Calculated properties

With r²SCAN+rVV10//rev-vdW-DF2, we obtain for the reaction Al(CH3CH(CH2)CH3)(CH2CHCH2)* → Al(CH3CH(CH2)CH3)* + CH2CHCH2* on Al/Ir-terminated IrAl(110) (remark: this method puts whole depositions too far uphill) a ΔE_rxn (species adsorbed separately) of -0.55 eV.

With optB88-vdW//rev-vdW-DF2, we obtain for Al(CH3CH(CH2)CH3)I* → Al(CH3CH(CH2)CH3)* + I* on Al-terminated Al3Ta(110) (remark: this method puts whole depositions too far uphill) a ΔE_rxn (species adsorbed separately) of 0.32 eV.

With rev-vdW-DF2, we obtain for the step in which adsorbed CHC(O)CHCC(C)CC and adsorbed O react to give adsorbed CCC(C)CCHC(C)O and adsorbed OH on Ru(10-11) (remark: not checked against measurements) a ΔE_rxn (species adsorbed separately) of 0.40 eV.

Calculations on the etch step (*O)3Si(CH3) + O(g) → (*O)3Si(CH2•) + OH(g) (O• taking H) on α-cristobalite SiO2(101) with 4.9 single silanols per nm² (1.63 nm² cell) with rev-vdW-DF2//r²SCAN+rVV10 (remark: not checked against measurements; its electronic state is in doubt) yield a reaction energy from the separated reactants to the adsorbed products, before desorption of -0.67 eV and a ΔE_des of the gaseous product of 0.57 eV.

Calculations on the reaction RuO4 → RuO3* + O* at a full inhibitor layer of 1,2,4-triazole (bound by triazole → C2H2N3* + ½ H2; 5.4 per nm²), less one molecule per cell, on bare Cu(111) slab (slab cell with a surface area of 1.48 nm²) with rev-vdW-DF2//r²SCAN+rVV10 (remark: not checked against measurements; the inhibitors move aside, over an unknown barrier) yield a reaction energy with the products still adsorbed, referenced to the separated reactants of -1.53 eV.

Calculations on Si3H8* + Cl* → SiH3SiH2SiH2* + HCl* on Si-terminated C54-TiSi2(111) with optB88-vdW//rev-vdW-DF2 (remark: not checked against measurements) yield a ΔE_rxn (species adsorbed separately) of 0.70 eV.

With HSE06-D3(BJ)//r²SCAN+rVV10, we obtain for the reaction BuSH → SBu* + H* (by S-H scission, opening one of the surface's Si-N bonds; BuSH = butanethiol) on NH2/OH/NH-terminated amorphous Si2N2O (1.7, 3.4 and 3.4 groups/nm², respectively) (slab cell with a surface area of 1.18 nm²) (remark: not checked against measurements; its edge-sharing tetrahedra may be unusually reactive; one patch of a glass that a learned potential made; the slab has a lower form) a reaction energy with the products still adsorbed, referenced to the separated reactants of -0.95 eV.

With HSE06-D3(BJ)//r²SCAN+rVV10, we obtain for the reaction O-H* + O-GaMe2* → (O)2GaMe* + CH4 (later ligand exchange; following O-H* + GaMe3 → O-GaMe2* + CH4; the grafted Ga is bonded to two O of the surface) on amorphous InGaZnO4 with 6.9 OH groups per square nanometer (lateral cell area of 1.16 nm²) (remark: not checked against measurements; one patch of a glass that a learned potential made; other bonds change too) a reaction energy to the separated products of 0.61 eV, an energy of reaction to the adsorbed products (desorption not included) of 0.42 eV and an energy of desorption of the gaseous product of 0.19 eV.

Calculations on surface decomposition of Hf(NH3)* to Hf* + NH3* on the mixed Hf/N termination of HfN(100) with rev-vdW-DF2 (remark: this method puts whole depositions too far uphill; the program warned about an electronic state) yield a ΔE_rxn (species adsorbed separately) of 0.03 eV.

With RPBE//rev-vdW-DF2, we obtain for C2H5* → CH3* + CH2* on Si-terminated tetragonal MoSi2(112) (remark: not checked against measurements) a ΔE_rxn (species adsorbed separately) of 0.09 eV.

Calculations on the surface reaction cyclo[CH(O)CHCHCHCHCH](ads) → C6H6(ads) + O(ads) on Rh(111) with rev-vdW-DF2 (remark: not checked against measurements) yield a ΔE_rxn (species adsorbed separately) of -1.00 eV.

Calculations on the reaction [C3H8N]* + HfCl4 → Cl* + [C3H8N]HfCl3* at a full inhibitor layer of trimethylamine (bound by NMe3 → C3H8N* + ½ H2; 3.4 per nm²) on bare W(110) slab (slab cell with a surface area of 1.48 nm²) with r²SCAN+rVV10 (remark: not checked against measurements; a product has no bond to the surface, and might desorb) yield a reaction energy with the products still adsorbed, referenced to the separated reactants of -0.62 eV.

Calculations on AlH(CH3)2F* + TiF3* -> Al(CH3)2F* + TiHF3* on Al-terminated Al3Ti (110) with RPBE//rev-vdW-DF2 (remark: this method puts whole depositions too far uphill) yield a ΔE_rxn (species adsorbed separately) of -0.28 eV.

With r²SCAN+rVV10, we obtain for the reaction Ru(cymene)(chd) → Ru(cymene)* + chd (Ru(cymene)(chd) = (1,3-cyclohexadiene)(p-cymene)ruthenium) on amorphous Si3N4 with 4.3 NH2 and 4.3 NH per nm² (1.16 nm² cell) (remark: not checked against measurements; its edge-sharing tetrahedra may be unusually reactive; one patch of a glass that a learned potential made; the slab has a lower form) a reaction energy with the products still adsorbed, referenced to the separated reactants of 1.96 eV, a ΔE_rxn (separated reactants → separated products) of 2.42 eV, an overall energy change from isolated reactants to isolated products (with annealing of the surface) of 1.53 eV and an energy required to desorb the gaseous product of 0.46 eV.

With optB88-vdW//rev-vdW-DF2, we obtain for the surface reaction SiHCl2_ads → SiHCl_ads + Cl_ads on single-crystal Ir(111) (remark: not checked against measurements) a ΔE_rxn (species adsorbed separately) of -0.30 eV.

With rev-vdW-DF2, we obtain for the reaction Al(CH3CH(CH2)CH3)Br* → Al(CH3CH(CH2)CH3)* + Br* on Al-terminated γ-TiAl(110) (remark: this method puts whole depositions too far uphill) a ΔE_rxn (species adsorbed separately) of 0.08 eV.